Simulation summary

## Ti4Fe2As3 in Amm2
DFT (PBEsol) results
incompressibility: 168 GPa

## RhLa2Si3 in P6/mmm, No. 191
rev-vdW-DF2 results
density of states within about 0.4 eV of the Fermi energy: 0.464 states/eV per atom

## CuAu2(010) surface in Pnma, No. 62, 6.0 Å film
DFT (PBEsol) results
specific surface energy: 1.3 J/m²

## NiRu4V3(100) surface in I4/mmm, No. 139, 4.2 Å film
DFT (PBEsol) results
electron work function: 4.8 eV

## Zn4Sc3La in P4/mmm, No. 123, point defect Hf_Sc (site 2 of 3), 1 in 12
DFT (PBEsol) results
substitution energy E_sub: 0.7 eV

## Sn4Ru4Sr3 in I-43m, No. 217
HSE06 hybrid DFT results
ΔHf: -0.4 eV per atom

## Au3TiMg2(110) surface in P4/mmm, No. 123, 6.7 Å film
r2SCAN meta-GGA results
specific surface energy: 1.1 J/m²

## Y5Zn2Bi in I4/mcm, In substituting for Zn, 1 in 8
r2SCAN meta-GGA results
substitution energy E_sub: -0.4 eV

## EuOF in R-3m, (0001) surface, 12.8 Å film
r2SCAN meta-GGA results
specific surface energy: 1.1 J/m²

## Pb4SSe3 in C2/m
HISS results
calculated bandgap: 1.0 eV

## GaInTe3(010) surface in P2_1/c, No. 14, 8.1 Å film
HSEsol+SOC results
E_vac − E_VBM: 5.7 eV

## Ni4PtCo2 in Imm2, No. 44
BEEF-vdW results
density of states within about 0.2 eV of the Fermi energy: 1.157 states/eV per atom
degree of spin polarisation around EF: -72.62 %
largest atomic spin magnetic moment: 1.764 Bohr magnetons

## Al7In6(10-11) surface in R-3m, No. 166, 4.8 Å film
PET-MAD-S 1.6 (machine-learned potential) results
specific surface energy: 0.6 J/m²

## MgHgZnTe3 in Cm
r2SCAN meta-GGA results
unit-cell edge length a: 14.95 angstrom
length of lattice vector b: 4.504 angstrom
cell parameter along the c axis: 6.399 angstrom

## In2Ag2GeO6 in C2/m, No. 12
r²SCAN+D3(BJ)-ATM results
ΔHf: -1.3 eV per atom

## K2NiF4-type Ca2SiO4(100) surface in I4/mmm, No. 139, 8.9 Å film
HSEsol results
calculated smallest direct gap: 4.479 eV